Computed values

We ran r2SCAN molecular dynamics on the recoil ejection of N from the surface of surface obtained by adding 16.7 N atoms per nm² to bare Cu(110) (PKA: N with 4 N–Cu bonds to the surface, depth from topmost atom: 0.05 Å, E_PKA = 6.146 eV, direction: outward normal, cell: 0.72 nm², temperature: 0 K, one trajectory) and found that its elevation of N relative to its starting height at an elapsed time of 102.19 fs is 3.54 Å.
When the recoil ejection of N from the surface of AlN(0001) terminated by OH on 75 % and H2O on 25 % of the top-layer Al atoms (PKA: N with 4 N–Al bonds to the surface, depth from topmost atom: 2.87 Å, E_PKA = 16.32 eV, direction: outward normal, cell: 1.00 nm², temperature: 0 K, one trajectory) is calculated with r2SCAN molecular dynamics, the elevation of N relative to its starting height at an elapsed time of 41.99 fs is 3.51 Å, the elevation of N relative to its starting height at an elapsed time of 52.49 fs is 4.03 Å, the elevation of N relative to its starting height at an elapsed time of 62.86 fs is 4.52 Å, the elevation of N relative to its starting height at an elapsed time of 74.76 fs is 5.06 Å and the elevation of N relative to its starting height at an elapsed time of 85.64 fs is 5.55 Å.